Relaxed structures from a DFT study of a Si vacancy near the interface of SiO2 on Si(111)

They can include metastable forms and reference structures, such as a clean host or a free molecule. Learned potentials proposed many of the starting structures, and made any amorphous part.

A periodic cell (H6O85Si181, charge +1, net moment 1 μB), relaxed in r2SCAN:
272
Lattice="11.5491 0 0 0 13.3358 0 -0.2515 0.7446 30.4363" pbc="T T T"
Si 9.385 3.611 0.527
Si 7.539 0.187 0.646
Si 11.352 0.244 0.665
Si 3.698 6.893 0.727
Si 11.533 6.865 0.716
Si 1.795 10.219 0.663
Si 9.532 10.233 0.657
Si 5.564 10.328 0.666
Si 1.873 3.436 0.84
Si 7.54 6.798 0.834
Si 3.714 0.371 0.866
Si 5.435 3.486 1.072
Si 7.534 9.128 1.327
Si 7.517 2.438 1.423
Si 11.333 2.491 1.387
Si 1.777 12.475 1.378
Si 1.847 5.708 1.526
Si 9.558 5.782 1.462
Si 3.712 9.133 1.479
Si 11.442 9.106 1.463
Si 9.468 12.446 1.472
Si 5.622 12.502 1.529
Si 5.582 5.767 1.608
Si 3.55 2.363 2.091
Si 11.218 2.572 3.706
Si 7.587 9.123 3.73
Si 1.794 12.359 3.716
Si 7.543 2.476 3.794
Si 9.56 5.76 3.81
Si 11.455 9.113 3.808
Si 3.742 9.158 3.829
Si 9.499 12.465 3.816
Si 1.872 5.774 3.874
Si 5.632 5.799 3.931
Si 5.673 12.492 3.873
Si 3.489 2.318 4.464
Si 9.474 1.353 4.621
Si 7.616 4.696 4.611
Si 1.84 8.025 4.619
Si 9.524 8.018 4.584
Si 5.679 8.055 4.637
Si 7.599 11.334 4.609
Si 3.741 11.401 4.632
Si 11.435 11.356 4.595
Si 5.661 1.351 4.728
Si 11.504 4.681 4.662
Si 3.742 4.661 4.785
Si 2.132 1.524 6.693
Si -0.027 11.418 6.938
Si 5.836 1.379 7.05
Si 9.636 1.404 6.959
Si -0.025 4.718 7.004
Si 7.674 4.739 6.967
Si 1.883 8.062 6.969
Si 5.744 8.097 6.988
Si 9.581 8.067 6.954
Si 3.797 11.412 6.99
Si 7.667 11.38 6.966
Si 3.835 4.793 7.093
Si 0.112 0.359 7.567
Si 1.87 10.285 7.749
Si 3.868 0.311 7.762
Si 7.749 0.254 7.784
Si 1.924 3.63 7.764
Si 5.77 3.626 7.781
Si 9.589 3.622 7.756
Si -0.039 6.957 7.754
Si 3.823 7.013 7.799
Si 7.66 6.966 7.77
Si 5.735 10.31 7.774
Si 9.602 10.298 7.754
Si 0.026 0.311 10.003
Si 3.828 0.301 10.136
Si 7.702 0.266 10.125
Si 1.904 3.607 10.119
Si 5.784 3.626 10.121
Si 9.599 3.627 10.103
Si -0.021 6.958 10.114
Si 3.824 6.971 10.138
Si 7.667 6.966 10.136
Si 1.871 10.274 10.103
Si 5.743 10.299 10.13
Si 9.606 10.295 10.118
Si -0.034 2.505 10.865
Si 3.851 2.541 10.891
Si 7.698 2.49 10.893
Si 1.906 5.839 10.901
Si 5.737 5.84 10.919
Si 9.603 5.854 10.885
Si -0.045 9.166 10.942
Si 3.805 9.193 10.89
Si 7.678 9.199 10.913
Si 1.892 12.496 10.864
Si 5.762 12.515 10.921
Si 9.635 12.525 10.894
Si -0.037 2.502 13.216
Si 7.708 2.485 13.24
Si 3.859 2.565 13.239
Si 9.621 5.857 13.232
Si 3.8 9.183 13.228
Si 1.872 12.474 13.217
Si 1.916 5.834 13.268
Si 5.729 5.823 13.277
Si -0.06 9.155 13.321
Si 7.682 9.196 13.275
Si 5.748 12.514 13.291
Si 9.577 12.521 13.292
Si 1.928 1.395 13.844
Si 7.704 4.72 13.94
Si 5.736 8.074 13.95
Si 5.759 1.426 14.022
Si -0.017 4.721 14.015
Si 3.807 11.388 14.027
Si 9.619 1.407 14.113
Si 9.549 8.037 14.134
Si 1.902 8.056 14.051
Si -0.072 11.395 14.065
Si 3.807 4.751 14.184
Si 7.646 11.391 14.161
Si 1.96 1.366 16.128
Si 7.725 4.679 16.253
Si 5.721 8.062 16.265
Si 5.747 1.431 16.365
Si 0.007 4.731 16.366
Si 1.906 8.056 16.407
Si 3.766 11.367 16.378
Si 11.403 11.383 16.425
Si 9.637 1.425 16.511
Si 9.503 7.966 16.533
Si 3.801 4.75 16.63
Si 7.581 11.358 16.597
Si 3.829 13.607 17.036
Si 1.791 10.295 17.104
Si 0.099 13.64 17.068
Si 1.838 3.472 17.152
Si 5.83 3.659 17.156
Si 9.645 3.696 17.241
Si 7.472 6.809 17.166
Si -0.014 6.945 17.17
Si 7.637 13.665 17.179
Si 3.877 7.067 17.301
Si 5.585 10.174 17.275
Si 9.514 10.186 17.308
H 3.784 13.649 18.516
O 0.573 0.473 18.648
O 1.538 3.022 18.728
O 6.926 6.487 18.715
O 1.665 10.331 18.736
O 7.442 0.551 18.803
O 6.174 3.886 18.762
O 9.757 3.923 18.88
O 4.155 7.452 18.905
O 5.274 9.86 18.888
O 9.559 9.98 18.956
Si 0.191 6.834 19.503
Si 1.216 1.659 19.551
Si 6.579 5.187 19.655
H 1.231 5.847 19.875
Si 4.561 8.734 19.851
O 10.274 6.294 20.041
O 0.625 8.297 20.111
O 7.969 11.693 20.101
Si 9.544 4.841 20.214
Si 1.636 9.576 20.159
Si 8.041 13.302 20.171
O 2.563 1.128 20.265
O 9.563 13.795 20.344
Si 8.908 10.406 20.375
O 7.95 4.925 20.469
O 3.166 9.205 20.522
O 0.143 1.933 20.72
O 5.316 5.377 20.664
O 5.555 8.473 21.125
O 8.005 9.251 21.051
O 1.134 10.649 21.248
Si 10.662 0.908 21.433
O 10.062 10.758 21.426
O 7.225 13.842 21.424
O 4.787 1.433 21.548
O 10.163 4.179 21.531
Si 3.188 1.494 21.701
O -0.113 12.922 21.934
Si 6.725 9.157 22.039
Si -0.106 11.309 22.024
O 2.713 2.981 22.151
Si 5.182 5.513 22.273
Si 6.037 0.895 22.406
O 10.031 1.788 22.647
O 1.375 6.787 22.578
O 6.3 10.623 22.58
O 6.633 6.092 22.672
O 3.931 6.446 22.749
O 2.677 13.789 22.842
Si 10.437 3.353 22.878
H 0.572 7.165 22.941
O 5.107 4.105 23.07
O 0.422 3.451 23.288
O 5.568 12.976 23.278
O 6.579 2.001 23.437
O 7.105 8.408 23.447
Si 1.991 3.4 23.547
Si 2.546 6.344 23.61
O -0.015 10.861 23.562
Si 6.025 11.559 23.862
Si 7.015 6.894 24.005
O 9.658 4.004 24.119
O 2.463 4.816 24.106
Si 5.96 3.285 24.166
Si 2.276 0.706 24.397
O 8.411 6.331 24.635
O 0.753 13.592 24.636
O 2.347 2.293 24.673
O 7.188 4.074 24.83
O 4.804 11.041 24.78
O 7.319 11.731 24.841
H 9.848 13.117 24.888
O 5.779 6.613 25.044
O 2.352 7.18 24.998
Si 0.693 10.595 24.976
O 2.279 10.865 24.951
Si 8.619 4.763 25.06
O 0.534 9.037 25.323
O 4.976 2.896 25.391
O 3.298 13.238 25.358
Si 3.533 11.649 25.571
Si 11.115 13.089 25.615
Si 1.438 7.944 26.089
O 0.001 11.578 26.062
Si 7.508 11.931 26.437
O 9.074 4.648 26.611
Si 5.714 6.281 26.632
O 10.997 0.701 26.909
O 0.316 7.113 26.948
O 8.915 11.262 26.893
O 7.45 13.491 26.851
Si 5.065 3.279 26.959
O 5.786 4.729 27.076
O 7.015 7.067 27.143
O 2.429 8.59 27.204
O 6.348 11.163 27.234
O 3.749 11.422 27.165
O 4.337 6.815 27.252
O 5.901 2.139 27.732
O 8.485 2.358 27.74
O 3.621 3.34 27.667
O 10.612 9.352 27.819
Si 7.274 1.331 27.941
O 10.907 3.183 27.881
Si 9.369 3.69 27.877
Si 3.712 8.065 28.037
Si 4.995 10.816 28.002
Si -0.051 1.682 28.067
O 1.553 1.802 28.06
O 9.443 7.027 28.112
Si 10.886 7.758 28.071
O 4.832 9.217 28.13
Si 9.292 10.258 28.099
Si 7.945 7.611 28.307
O 8.059 9.222 28.324
Si 2.694 2.673 28.795
O 9.065 4.4 29.312
O 7.291 0.741 29.447
O 10.992 1.035 29.465
O 0.004 7.563 29.53
O 3.314 7.603 29.527
O 9.455 11.12 29.457
O 5.076 11.404 29.503
H 1.556 10.919 29.606
O 3.537 1.646 29.739
O 2.013 3.847 29.703
O 7.225 7.161 29.671
H 4.851 4.152 30.056

A periodic cell (H6O85Si181, charge +2), relaxed in r2SCAN:
272
Lattice="11.5491 0 0 0 13.3358 0 -0.2515 0.7446 30.4363" pbc="T T T"
Si 9.385 3.616 0.523
Si 7.544 0.185 0.639
Si 9.536 10.234 0.65
Si 11.352 0.249 0.672
Si 3.699 6.889 0.72
Si 11.535 6.868 0.71
Si 1.803 10.222 0.673
Si 5.571 10.327 0.656
Si 1.877 3.44 0.836
Si 7.541 6.797 0.827
Si 3.728 0.374 0.861
Si 5.447 3.489 1.058
Si 7.539 9.126 1.318
Si 7.523 2.434 1.418
Si 11.338 2.496 1.391
Si 1.784 12.49 1.387
Si 1.846 5.71 1.522
Si 9.56 5.786 1.457
Si 3.72 9.131 1.472
Si 11.445 9.11 1.46
Si 9.471 12.444 1.467
Si 5.629 12.497 1.523
Si 5.583 5.767 1.603
Si 3.562 2.369 2.076
Si 11.185 2.603 3.7
Si 7.589 9.118 3.722
Si 1.818 12.273 3.709
Si 7.545 2.473 3.788
Si 9.554 5.762 3.803
Si 3.746 9.138 3.821
Si 11.462 9.108 3.803
Si 9.502 12.464 3.81
Si 1.867 5.771 3.869
Si 5.627 5.787 3.925
Si 5.685 12.482 3.865
Si 3.491 2.302 4.445
Si 9.475 1.346 4.626
Si 7.613 4.691 4.608
Si 1.841 8.02 4.62
Si 5.684 8.046 4.636
Si 9.524 8.019 4.583
Si 7.607 11.324 4.607
Si 3.768 11.381 4.643
Si 11.43 11.357 4.607
Si 5.663 1.337 4.724
Si 11.497 4.691 4.667
Si 3.731 4.652 4.779
Si 2.113 1.498 6.704
Si -0.029 11.403 6.949
Si 5.831 1.369 7.046
Si 9.628 1.396 6.964
Si -0.033 4.711 7.008
Si 7.671 4.729 6.964
Si 1.88 8.049 6.97
Si 5.742 8.082 6.986
Si 9.578 8.057 6.953
Si 3.799 11.393 6.999
Si 7.666 11.369 6.965
Si 3.828 4.774 7.089
Si 0.097 0.341 7.579
Si 7.742 0.241 7.783
Si 3.866 0.294 7.756
Si 1.915 3.615 7.758
Si 5.767 3.614 7.777
Si 9.583 3.612 7.758
Si -0.043 6.948 7.757
Si 3.819 6.997 7.795
Si 7.658 6.953 7.769
Si 1.869 10.269 7.752
Si 5.739 10.294 7.777
Si 9.598 10.284 7.757
Si 0.017 0.299 10.01
Si 3.82 0.289 10.132
Si 7.696 0.255 10.123
Si 1.898 3.593 10.119
Si 5.78 3.614 10.116
Si 9.593 3.617 10.105
Si -0.025 6.948 10.116
Si 3.82 6.956 10.134
Si 7.662 6.954 10.134
Si 1.866 10.261 10.105
Si 5.74 10.286 10.13
Si 9.601 10.283 10.12
Si -0.039 2.493 10.866
Si 3.848 2.529 10.886
Si 7.694 2.479 10.893
Si 1.903 5.825 10.899
Si 5.735 5.827 10.917
Si 9.601 5.845 10.887
Si -0.049 9.155 10.947
Si 3.803 9.178 10.889
Si 7.676 9.185 10.915
Si 1.889 12.483 10.864
Si 5.759 12.503 10.918
Si 9.628 12.513 10.897
Si -0.043 2.494 13.217
Si 7.702 2.474 13.238
Si 3.853 2.556 13.235
Si 9.615 5.848 13.233
Si 3.794 9.171 13.226
Si 1.866 12.464 13.217
Si 1.91 5.825 13.266
Si 5.723 5.811 13.275
Si -0.066 9.146 13.324
Si 7.676 9.185 13.275
Si 5.74 12.504 13.285
Si 9.568 12.511 13.292
Si 1.926 1.385 13.845
Si 7.702 4.71 13.942
Si 5.756 1.416 14.024
Si -0.019 4.712 14.018
Si 5.734 8.062 13.951
Si 3.804 11.377 14.028
Si 9.616 1.399 14.116
Si 1.9 8.045 14.056
Si 9.546 8.028 14.143
Si -0.075 11.387 14.07
Si 3.804 4.741 14.186
Si 7.642 11.382 14.163
Si 1.953 1.358 16.128
Si 7.718 4.668 16.254
Si 5.712 8.053 16.264
Si 5.736 1.424 16.365
Si 0 4.728 16.366
Si 1.896 8.048 16.41
Si 3.758 11.361 16.377
Si 11.395 11.376 16.427
Si 9.628 1.418 16.509
Si 9.494 7.957 16.539
Si 3.791 4.743 16.63
Si 7.571 11.353 16.594
Si 3.825 13.6 17.045
Si 1.79 10.288 17.114
Si 0.099 13.634 17.076
Si 1.834 3.465 17.159
Si 5.828 3.653 17.163
Si 7.467 6.801 17.176
Si -0.016 6.937 17.184
Si 7.634 13.661 17.186
Si 9.646 3.692 17.251
Si 3.874 7.061 17.31
Si 5.583 10.165 17.282
Si 9.512 10.18 17.317
H 3.776 13.643 18.524
O 0.572 0.47 18.65
O 1.528 3.019 18.73
O 6.917 6.479 18.717
O 1.659 10.329 18.741
O 7.437 0.547 18.804
O 6.167 3.881 18.765
O 9.755 3.921 18.884
O 4.151 7.447 18.908
O 5.267 9.853 18.889
O 9.554 9.979 18.958
Si 0.188 6.83 19.52
Si 1.212 1.656 19.56
Si 6.571 5.18 19.665
H 1.228 5.843 19.887
Si 4.556 8.728 19.86
O 10.267 6.29 20.043
O 0.618 8.298 20.112
O 7.963 11.691 20.1
Si 9.54 4.837 20.224
Si 1.63 9.575 20.168
Si 8.037 13.3 20.177
O 2.561 1.127 20.265
O 9.56 13.79 20.34
Si 8.902 10.404 20.382
O 7.945 4.918 20.469
O 3.161 9.202 20.523
O 0.134 1.931 20.721
O 5.308 5.37 20.668
O 8 9.246 21.048
O 5.553 8.467 21.126
O 1.129 10.649 21.252
Si 10.653 0.905 21.437
O 10.058 10.756 21.428
O 7.223 13.847 21.424
O 4.784 1.43 21.546
O 10.161 4.176 21.537
Si 3.186 1.493 21.703
O -0.118 12.921 21.936
Si 6.723 9.153 22.043
Si -0.111 11.309 22.031
O 2.711 2.981 22.147
Si 5.176 5.51 22.28
Si 6.032 0.893 22.408
O 10.019 1.784 22.646
O 1.37 6.798 22.579
O 6.296 10.619 22.577
O 6.63 6.09 22.67
O 3.925 6.446 22.748
O 2.671 13.788 22.841
Si 10.434 3.346 22.884
H 0.569 7.174 22.95
O 5.102 4.103 23.076
O 0.42 3.435 23.287
O 5.563 12.97 23.274
O 6.573 1.997 23.441
O 7.106 8.404 23.447
Si 1.99 3.398 23.546
Si 2.541 6.346 23.609
O -0.022 10.861 23.567
Si 6.022 11.555 23.861
Si 7.015 6.889 24.004
O 9.661 4 24.126
O 2.452 4.818 24.102
Si 5.958 3.283 24.171
Si 2.276 0.706 24.399
O 8.411 6.327 24.634
O 0.751 13.596 24.642
O 2.353 2.293 24.672
O 7.188 4.071 24.829
O 4.801 11.036 24.779
O 7.317 11.728 24.837
O 2.276 10.862 24.95
H 9.847 13.118 24.894
O 5.779 6.608 25.041
O 2.353 7.179 24.999
Si 0.69 10.593 24.979
Si 8.619 4.761 25.061
O 0.53 9.034 25.323
O 4.979 2.897 25.4
O 3.298 13.235 25.357
Si 3.531 11.647 25.568
Si 11.114 13.088 25.62
Si 1.437 7.942 26.088
O 0 11.577 26.066
Si 7.504 11.926 26.433
O 9.072 4.647 26.614
Si 5.716 6.284 26.63
O 7.44 13.487 26.85
O 10.995 0.693 26.92
O 0.316 7.11 26.947
O 8.912 11.262 26.892
Si 5.073 3.285 26.964
O 5.795 4.734 27.081
O 7.014 7.081 27.138
O 4.338 6.817 27.25
O 2.426 8.589 27.206
O 6.347 11.152 27.228
O 3.747 11.418 27.163
O 5.906 2.145 27.742
O 8.492 2.35 27.741
O 3.63 3.351 27.675
O 10.612 9.351 27.816
Si 7.275 1.329 27.937
O 10.911 3.181 27.884
Si 9.372 3.685 27.874
O 1.559 1.804 28.048
Si 3.71 8.063 28.034
Si 4.994 10.814 27.998
Si -0.044 1.682 28.066
O 9.442 7.026 28.114
Si 10.885 7.757 28.066
O 4.826 9.217 28.146
Si 9.294 10.259 28.096
Si 7.945 7.613 28.304
O 8.062 9.225 28.338
Si 2.697 2.673 28.788
O 9.069 4.394 29.313
O 7.296 0.735 29.445
O 11.015 1.04 29.474
O 0.004 7.566 29.528
O 3.309 7.593 29.525
O 9.465 11.124 29.454
O 5.08 11.411 29.498
H 1.565 10.962 29.616
O 3.536 1.642 29.734
O 2.011 3.842 29.703
O 7.225 7.155 29.668
H 4.864 4.151 30.043

A periodic cell (H6O85Si181, charge +2), relaxed in r2SCAN:
272
Lattice="11.5491 0 0 0 13.3358 0 -0.2515 0.7446 30.4363" pbc="T T T"
H 4.622 3.114 0.202
Si 9.338 3.635 0.526
Si 7.597 0.2 0.63
Si 11.357 0.244 0.637
Si 9.552 10.226 0.637
Si 5.576 10.315 0.64
Si 3.754 0.037 0.724
Si 1.573 3.634 0.675
Si 3.745 6.893 0.697
Si 11.52 6.857 0.696
Si 1.825 10.208 0.654
Si 7.534 6.778 0.811
Si 7.552 9.124 1.317
Si 11.266 2.464 1.419
Si 1.739 12.459 1.423
Si 7.498 2.424 1.46
Si 5.301 3.382 1.486
Si 9.555 5.791 1.47
Si 3.739 9.128 1.477
Si 11.463 9.102 1.467
Si 9.5 12.432 1.488
Si 5.587 5.74 1.633
Si 1.89 5.768 1.553
Si 5.726 12.488 1.555
Si 4.032 2.612 3.563
Si 7.638 9.179 3.722
Si 7.729 2.473 3.819
Si 11.516 2.521 3.782
Si 9.591 5.823 3.825
Si 3.793 9.165 3.83
Si 11.499 9.155 3.817
Si 1.879 12.521 3.784
Si 9.573 12.494 3.834
Si 1.889 5.792 3.901
Si 5.71 5.898 3.944
Si 5.723 12.513 3.897
Si 1.992 1.463 4.413
Si 5.781 1.414 4.618
Si 9.633 1.375 4.622
Si 7.656 4.718 4.599
Si 11.492 4.713 4.635
Si 1.872 8.045 4.608
Si 5.74 8.121 4.639
Si 9.552 8.064 4.576
Si 3.78 11.391 4.611
Si 7.655 11.37 4.604
Si 11.506 11.391 4.592
Si 3.831 4.71 4.662
Si 1.934 1.419 6.849
Si 9.569 8.06 6.949
Si -0.042 11.389 6.947
Si 5.743 1.395 6.971
Si 9.602 1.386 6.97
Si -0.041 4.714 6.984
Si 3.813 4.698 7.002
Si 7.668 4.726 6.956
Si 1.88 8.044 6.959
Si 5.737 8.082 6.987
Si 3.791 11.394 6.975
Si 7.656 11.373 6.962
Si -0.003 0.286 7.7
Si 3.808 0.288 7.742
Si 7.668 0.264 7.73
Si 1.881 3.597 7.75
Si 9.579 3.609 7.749
Si -0.051 6.947 7.74
Si 3.811 6.941 7.734
Si 1.865 10.265 7.742
Si 5.755 3.61 7.754
Si 7.652 6.949 7.76
Si 5.723 10.295 7.77
Si 9.585 10.278 7.752
Si -0.036 0.271 10.081
Si 3.803 0.282 10.118
Si 7.657 0.26 10.089
Si 1.881 3.597 10.104
Si 5.759 3.607 10.098
Si 9.58 3.613 10.097
Si -0.036 6.946 10.102
Si 3.809 6.933 10.09
Si 7.651 6.949 10.126
Si 1.858 10.255 10.096
Si 5.728 10.286 10.124
Si 9.585 10.28 10.117
Si -0.057 2.492 10.867
Si 3.827 2.524 10.874
Si 7.674 2.475 10.875
Si 1.889 5.822 10.886
Si 5.72 5.819 10.897
Si 9.589 5.841 10.876
Si -0.061 9.152 10.934
Si 3.792 9.159 10.859
Si 7.66 9.18 10.906
Si 1.872 12.474 10.867
Si 5.732 12.503 10.913
Si 9.572 12.502 10.911
Si -0.058 2.49 13.213
Si 3.839 2.548 13.222
Si 7.686 2.468 13.225
Si 9.603 5.844 13.223
Si 3.783 9.157 13.203
Si 1.855 12.453 13.215
Si 1.898 5.821 13.253
Si 5.71 5.805 13.258
Si -0.08 9.14 13.314
Si 7.662 9.179 13.269
Si 5.726 12.498 13.282
Si 9.534 12.501 13.3
Si 1.91 1.378 13.834
Si 7.686 4.703 13.927
Si 5.718 8.053 13.937
Si 5.739 1.41 14.013
Si -0.034 4.709 14.005
Si 1.887 8.04 14.041
Si 3.79 11.362 14.012
Si 9.597 1.393 14.107
Si 9.531 8.023 14.132
Si -0.096 11.382 14.056
Si 3.79 4.735 14.168
Si 7.615 11.371 14.168
Si 1.945 1.352 16.117
Si 7.708 4.662 16.241
Si 5.703 8.045 16.253
Si 5.727 1.415 16.356
Si -0.011 4.721 16.352
Si 1.888 8.04 16.396
Si 3.75 11.345 16.364
Si 11.386 11.371 16.417
Si 9.618 1.409 16.504
Si 9.483 7.955 16.532
Si 3.783 4.737 16.612
Si 7.557 11.345 16.598
Si 3.813 13.586 17.025
Si 1.824 3.463 17.136
Si 5.814 3.643 17.145
Si 1.777 10.278 17.098
Si 0.089 13.629 17.064
Si 9.633 3.681 17.233
Si 7.454 6.792 17.161
Si -0.03 6.931 17.164
Si 7.62 13.653 17.181
Si 3.862 7.051 17.293
Si 5.569 10.155 17.272
Si 9.499 10.179 17.305
H 3.768 13.618 18.504
O 0.571 0.468 18.64
O 1.52 3.023 18.713
O 6.905 6.467 18.708
O 1.655 10.312 18.729
O 7.426 0.543 18.804
O 6.151 3.869 18.752
O 9.748 3.906 18.871
O 4.142 7.429 18.897
O 5.257 9.838 18.883
O 9.549 9.994 18.952
Si 1.214 1.659 19.537
Si 0.177 6.816 19.496
Si 6.562 5.165 19.647
Si 4.547 8.71 19.845
H 1.216 5.83 19.869
O 10.259 6.276 20.033
O 0.608 8.28 20.101
O 7.954 11.697 20.124
O 2.574 1.145 20.243
Si 9.53 4.823 20.205
Si 1.624 9.554 20.151
Si 8.036 13.307 20.173
O 9.564 13.79 20.324
Si 8.895 10.406 20.375
O 7.935 4.901 20.455
O 3.153 9.18 20.516
O 0.147 1.926 20.714
O 5.305 5.347 20.666
O 7.994 9.24 21.03
O 5.545 8.45 21.117
O 1.124 10.625 21.243
O 7.244 0.539 21.433
Si 10.664 0.895 21.415
O 10.049 10.744 21.431
O 4.799 1.451 21.536
O 10.146 4.164 21.527
Si 3.198 1.512 21.677
O -0.111 12.908 21.912
Si 6.72 9.136 22.024
Si -0.112 11.297 22.013
O 2.72 2.996 22.135
Si 5.183 5.492 22.273
Si 6.035 0.896 22.403
O 10.033 1.767 22.636
O 1.392 6.806 22.561
O 6.294 10.596 22.579
O 6.643 6.06 22.661
O 3.942 6.437 22.752
O 2.69 13.8 22.815
Si 10.434 3.332 22.865
H 0.578 7.172 22.913
O 5.104 4.095 23.093
O 5.559 12.954 23.241
O 0.42 3.44 23.272
O 7.116 8.383 23.427
O 6.547 1.974 23.482
Si 1.989 3.406 23.529
Si 2.55 6.349 23.599
O -0.018 10.866 23.558
Si 6.024 11.55 23.844
Si 7.031 6.871 23.983
O 9.659 3.968 24.12
O 2.444 4.824 24.1
Si 5.952 3.279 24.191
Si 2.286 0.713 24.366
O 8.424 6.307 24.62
O 0.762 13.594 24.599
O 2.355 2.299 24.656
O 4.809 11.042 24.78
O 7.316 11.736 24.827
O 7.193 4.052 24.856
O 2.282 10.867 24.948
H 9.85 13.145 24.889
O 5.799 6.59 25.029
O 2.36 7.188 24.989
Si 0.694 10.604 24.967
Si 8.629 4.743 25.053
O 0.532 9.048 25.326
O 3.3 13.246 25.339
O 4.971 2.926 25.437
Si 3.536 11.658 25.555
Si 11.131 13.105 25.588
Si 1.447 7.953 26.076
O 0.007 11.597 26.052
Si 7.513 11.934 26.419
O 9.097 4.647 26.608
Si 5.74 6.301 26.62
O 7.456 13.497 26.839
O 11.05 0.733 26.88
O 0.331 7.116 26.942
O 8.921 11.268 26.881
Si 5.108 3.31 26.994
O 5.82 4.761 27.116
O 7.031 7.113 27.117
O 4.358 6.84 27.227
O 2.435 8.6 27.197
O 6.359 11.171 27.233
O 3.754 11.446 27.156
O 8.535 2.347 27.731
O 5.942 2.164 27.764
O 3.676 3.369 27.752
O 10.628 9.36 27.816
Si 7.311 1.335 27.931
O 10.94 3.205 27.91
Si 9.391 3.697 27.875
Si 3.723 8.077 28.018
Si 4.998 10.836 27.989
Si -0.033 1.694 28.058
O 1.579 1.822 28.103
O 9.454 7.036 28.106
Si 10.898 7.765 28.056
O 4.828 9.24 28.147
Si 9.31 10.271 28.088
Si 7.958 7.628 28.294
O 8.08 9.238 28.342
Si 2.715 2.688 28.821
O 9.07 4.4 29.313
O 7.338 0.738 29.438
O 11.009 1.02 29.442
O 9.488 11.141 29.444
O 0.019 7.555 29.519
O 3.332 7.584 29.506
O 5.074 11.442 29.491
O 7.228 7.158 29.648
H 1.592 10.965 29.599
O 3.541 1.676 29.819
O 2.05 3.852 29.771
